DFT results

Q: What does MACE-MPA-0 (machine-learned potential) give for monoclinic HfTa3Si2Ge2 (Pm, no. 6) (at 3 GPa)?
A: The volume is 16.0 Å³ per atom.

Q: What does PBEsol give for tetragonal SnSe2 (I-42d, no. 122) (on the lattice of SnS2)?
A: The lowest optical phonon at the zone centre (negative if imaginary) is 38.24 cm⁻¹.